First-principles data

rutile NiF2; PBEsol+U; highest spin magnetic moment among all atomic sites: 1.776 Bohr magnetons; vs experiment: ordered moment = 2 μB (tetragonal, for Ni, 23 K)